HSE06 hybrid DFT predicts that near-interfacial V_O defect with one N atom added, a-Al2O3 on a-InGaZnO4 (within non-crystalline Al2O3, 2.0 Å from interface no. 1) (remark: one site in one model; the defect moves or rebonds away from this site; includes a wider rearrangement of the stack; an unsure charge correction; this method missed its lab check) has an Et − Ev (+5/+4), a-InGaZnO4 of 1.60 eV and an Et − Ev (+4/-1), a-InGaZnO4 of 1.92 eV.

r²SCAN + T-matrix and Boltzmann transport gives Gd at a substitutional site in C (Fd-3m, cubic) (charge-neutral paramagnetic centers with 1 unpaired electron, N_def = 1×10^20 cm^-3) (remark: this method missed its lab check; leaves out scattering by the defect's spin or reorientation; the force constants are rough; its structure depends on the supercell's size) a κL at 200 K of 258 W/mK, a κL at 400 K of 314 W/mK and a κL at 600 K of 311 W/mK.

LAK on r²SCAN geometries gives an O atom (bonded to 2 In and 1 Ga; 2.34 Å from the defect) at an O vacancy (charge +2; the missing O was bonded to 2 In and 1 Ga; nearest metals In at 2.1 Å, Ga at 2.2 Å, In at 2.5 Å, In at 2.9 Å and In at 3.1 Å) in a-In-Ga-O (cation ratio In:Ga = 1:2) (remark: such values missed their lab check; a learned potential made the glass; includes a lasting rearrangement of the glass) a ¹⁷O C_Q of 5.41 MHz.

harmonic transition-state theory on rev-vdW-DF2 predicts that the SiH3N(CH3)2* → SiH2N(CH3)2* + H* step on Si-terminated NbSi2(10-12) at a CH3 precoverage of 7.8 nm⁻² (surface cell area 1.53 nm²) (remark: this method missed its lab check on clean surfaces' barriers; the surface itself rearranges; may include a further rebuilding of the surface; getting through the layer probably has a higher barrier; may be too fast, as any rise to the separated fragments isn't counted) has a log10(k1/s⁻¹), forward step, T = 200 °C of 7.1, a log10(k1/s⁻¹), forward step, T = 300 °C of 7.7, a log10(k1/s⁻¹), forward step, T = 400 °C of 8.2 and a log10 of the probability of reaction per impinging gas molecule at 300 °C, provided the layer does not block it of -5.9.

LAK on r²SCAN geometries predicts that an O atom (bonded to 1 In and 3 Zn; 3.89 Å from the defect) at an O vacancy (charge 0; the missing O was bonded to 1 In, 1 Ga and 1 Zn; nearest metals Ga at 1.7 Å, Zn at 1.7 Å, In at 2.2 Å, In at 3.0 Å and Zn at 3.3 Å) in amorphous In-Ga-Zn oxide (In:Ga:Zn = 2:1:3) (remark: such values missed their lab check; a learned potential made the glass) has a ¹⁷O C_Q of -2.68 MHz.

HSE06 on r²SCAN geometries predicts that an O atom (bonded to 3 In; 3.58 Å from the defect) at an O vacancy holding one H (charge -1; as H on metal; the missing O was bonded to 2 In and 2 Zn; nearest metals Zn at 1.9 Å, In at 2.1 Å, Zn at 2.4 Å, In at 2.5 Å and Zn at 2.9 Å) in a-In-Zn-O (cation ratio In:Zn = 1:2) (remark: such values missed their lab check; a learned potential made the glass; it may ionize in a larger cell; metals trap two of the electrons, and in HSE06 such forms are almost never as stable as charge +1; includes a lasting rearrangement of the glass) has a ¹⁷O C_Q of 5.44 MHz.

HSE06-D3(BJ)//r²SCAN+rVV10 predicts that the etch step (*Si)2(*SiCl)GeCl + Cl(g) → (*Si)(*SiCl)GeCl2 + *Si• (Cl• breaking the Ge-Si back bond, from the Ge side) on Si0.5Ge0.5(100)-(2×1) slab with every dimer atom bonded to a single Cl (Ge site, starting bonds (Å): Cl 2.16, Si 2.40, Si 2.41, Si 2.46, cell 1.22 nm²) (remark: not checked against measurements; one random arrangement of the alloy; without the halogen atom's spin-orbit coupling) has an adsorption energy before reaction (negative if bound) of -0.23 eV.

ωB97M-V/SMD//B3LYP-D4 gives the aqueous cleavage of the Si-O bond of Si(OH)3-OCH3 (a cluster model of deposited SiO2) by water (helped by H3PO4) (3 additional explicit H₂O, etchant at 1 mol L⁻¹, associative reaction path) (remark: this method missed its lab check) a ΔE_elec of the reactant complex vs. separated reactants of -48.1 kJ/mol, an electronic energy of the first transition state (Si–O bond formation with hydrogen transfer) with respect to the isolated reactants of 0.6 kJ/mol, an E_elec rel. to isolated reactants (INT, adduct) of -16.7 kJ/mol, an electronic energy of the second transition state (Si–O bond breaking with hydrogen transfer) with respect to the isolated reactants of -2.9 kJ/mol and an electronic energy of the exit-channel complex relative to the separated-reactant asymptote of -54.5 kJ/mol.